DFT results

* rutile stannic oxide (P4₂/mnm, tetragonal), defect pair of an Al substitutional on Sn and a missing O atom, charge +2, spin 1/2, about Cs symmetry, nucleus: Sn with 6 O at 2.04 to 2.13 Å, 4.61 Å from the atom with the most spin, mean of 2 alike: PBEsol on HSE06 geometries (remark: the isotropic part lacks core polarization) Fermi contact term of the ¹¹⁹Sn hyperfine interaction 31.8 MHz, axial hyperfine parameter b(¹¹⁹Sn) in A∥ = a + 2b -1.30 MHz